formula & space group & theory & net spin moment [μB per atom] \\
\hline
hexagonal MoN$_{2}$ (molybdenum dinitride) & #187 & r²SCAN & 0.0 \\